α-cristobalite SiO2(101) with 4.9 single silanols per nm², reaction In-O-H* + ZrCl4 → In-O-ZrCl3* + HCl (next cycle's ligand exchange; following O-H* + InMe3 → O-InMe2* + CH4 and then O-InMe2* + H2O → O-InMe(OH)* + CH4 and then O-InMe(OH)* + H2O → O-In(OH)2* + CH4; the grafted In is bonded to one O and one OH of the surface), 1.63 nm² cell | r2SCAN+rVV10 (remark: the starting surface has a lower form) | zero-point correction to the activation barrier (from the adsorbed state): -0.11 eV | zero-point correction to the transition-state energy (relative to the separated reactants): -0.07 eV | zero-point correction to the adsorption energy before reaction: 0.04 eV | zero-point correction to the reaction energy (from the separated reactants to the separated products): -0.10 eV
H/Si(110) at a coverage of one H on each first-layer Si, reaction Si-H* + AlMe3 → Si-AlMe2* + CH4 (ligand exchange on a hydrogen-ended surface), 1.25 nm² surface cell | r2SCAN+rVV10 | zero-point correction to the activation barrier (from the adsorbed state): -0.02 eV | zero-point correction to the transition-state energy (relative to the separated reactants): 0.04 eV | zero-point correction to the adsorption energy before reaction: 0.05 eV | zero-point correction to the reaction energy (from the separated reactants to the separated products): 0.09 eV